[HSE06 ΔSCF on r²SCAN+rVV10 geometries] hydrogen-passivated Ge(100)-2×1 surface with a single H on every dimer atom, Cl atom (in Cl3Si; bonded to Si; one of 3 alike) of the adsorbed product of the step Ge-H* + SiCl4 → Ge-SiCl3* + HCl, surface concentration Γ = 0.78 nm⁻² (remark: its lab check passed, but had no case like this; the product may have lower forms): Cl 2p3/2 BE (vs. E_vac of the adsorbate-free surface, one-point calibration to experiment) = 204.31 eV
[r²SCAN ΔSCF on r²SCAN+rVV10 geometries] fluorinated β-Ga2O3(010), with 2.9 terminal F and 8.7 bridging F per nm², Cl atom (bonded to 2 Ga of the surface) of reacted SiMe3Cl (split into C3H9Si (on F) and Cl (on Ga)), coverage 0.73 per nm² (remark: its lab check passed, but had no case like this; the surface is metastable, as it has a lower form; other products may be lower): Cl 2p3/2 BE (vs. E_vac of the adsorbate-free surface, one-point calibration to experiment) = 206.63 eV
[r²SCAN ΔSCF on r²SCAN+rVV10 geometries] OH-terminated anatase TiO2(001) (4.7 terminal OH nm⁻²), Cl atom (bonded to Zr) of intact adsorbed ZrCl4, surface concentration Γ = 0.78 nm⁻² (remark: its lab check passed, but had no case like this; the real surface's full reconstruction is left out): Cl 2p3/2 BE (vs. E_vac of the adsorbate-free surface, one-point calibration to experiment) = 203.17 eV
[PBEsol ΔSCF on r²SCAN+rVV10 geometries] pristine Ta(110), Cl atom (bonded to 3 Ta of the surface; one of 3 alike) of reacted WCl5 (split into ClW (on Ta) and 4 × Cl (on Ta)), surface concentration Γ = 0.81 nm⁻² (remark: its lab check passed, but had no case like this; other products may be lower): binding energy of the Cl 2p3/2 photoemission line (zero at the Fermi level, calibrated using one measured line) = 199.65 eV
[r²SCAN ΔSCF on r²SCAN+rVV10 geometries] clean monoclinic HfO2(-111) slab, Cl atom (bonded to Mo; 4.0 Å above the adsorbate-free surface's top heavy atom) of intact adsorbed MoOCl4, surface concentration Γ = 0.76 nm⁻² (remark: its lab check passed, but had no case like this; less sure, as electrons probably drifted into a level that the hole pulls down): Cl 2p3/2 BE (vs. E_vac of the adsorbate-free surface, one-point calibration to experiment) = 203.80 eV
[PBEsol ΔSCF on r²SCAN+rVV10 geometries] GaN(10-10) surface with every topmost Ga capped by one NH2 and every topmost N by one H, Cl atom (bonded to Mo; Cl-Mo 2.56 Å) of intact adsorbed MoO2Cl2, surface concentration Γ = 1.01 nm⁻² (remark: its lab check passed, but had no case like this): Cl 2p3/2 BE (vs. E_vac of the adsorbate-free surface, one-point calibration to experiment) = 202.13 eV